Simulation summary

compound & symmetry & method & result \\
\hline
Ge2 O16 Si4 Sn1 Zr1 & Cm, no. 8 & r2SCAN meta-GGA & average bond length from Sn to its 6 closest atoms 2.038 Å; average bond length from Zr to its 6 closest atoms 2.049 Å \\
Pb1 Se2 Sn3 Te2 & Imm2, no. 44 & r2SCAN meta-GGA & average bond length from Sn to its 6 closest atoms 3.131 Å \\
Hg1 Pb4 Se6 Sn1 & C2, no. 5 & r2SCAN meta-GGA & average bond length from Sn to its 6 closest atoms 3.035 Å; average bond length from Pb to its 6 closest atoms 3.077 Å \\
Sn3GeS6SeTe & Cm & GGA-PBEsol & average bond length from Sn to its 6 closest atoms 2.625 Å; average bond length from Ge to its 6 closest atoms 2.523 Å \\
Hf3 O12 Sn1 Zn4 & P-1, no. 2 & r2SCAN meta-GGA & average bond length from Sn to its 6 closest atoms 2.072 Å \\
Cl8 K1 Pb1 Rb2 Sn1 & P-1, no. 2 & r2SCAN meta-GGA & average bond length from Sn to its 6 closest atoms 2.646 Å \\
VSn2O6 & C2/m & r2SCAN meta-GGA & average bond length from Sn to its 6 closest atoms 2.072 Å; average bond length from V to its 6 closest atoms 1.948 Å \\
Hf1 S2 Se1 Sn1 Te1 & P1, no. 1 & r2SCAN+D3(BJ) & average bond length from Sn to its 6 closest atoms 2.721 Å \\
Hf1 S8 Sn1 Ti1 Zr1 & P2/m, no. 10 & r2SCAN+D3(BJ) & average bond length from Sn to its 6 closest atoms 2.555 Å; average bond length from Ti to its 6 closest atoms 2.456 Å \\
B4 Pb1 S12 Sn1 Sr2 & P-1, no. 2 & GGA-PBEsol & average bond length from Sn to its 6 closest atoms 2.567 Å \\
Cu2Co2TiSnSe8 & C2/m & r2SCAN meta-GGA & average bond length from Sn to its 6 closest atoms 2.671 Å; average bond length from Ti to its 6 closest atoms 2.550 Å \\
HfSn3O8 & P2 & HSE06 hybrid DFT & average bond length from Sn to its 6 closest atoms 2.069 Å; average bond length from Hf to its 6 closest atoms 2.080 Å \\
Co2 In1 Ni2 Sb2 Sn1 & Pmm2, no. 25 & r2SCAN meta-GGA & average bond length from Sn to its 6 closest atoms 2.572 Å \\
Hf1 S6 Sn1 Ti1 & Cm, no. 8 & r2SCAN+D3(BJ) & average bond length from Sn to its 6 closest atoms 2.556 Å; average bond length from Ti to its 6 closest atoms 2.454 Å \\